Simulation summary

Crystal & Case & Method & Remark & Shortest bond length F-Hf (to the surface) [Å] & Longest bond length F-Hf (to the surface) [Å] & Height above the adsorbate-free surface's top heavy atom [Å] \\
\hline
bare monoclinic HfO2(001) & F atom (bonded to 2 Hf of the surface) of reacted F2 (split into 2 × F (on Hf)), coverage 0.95 per nm² & r²SCAN+rVV10 & the surface is metastable, as it has a lower form; other products may be lower & 2.06 & 2.17 & 0.1 \\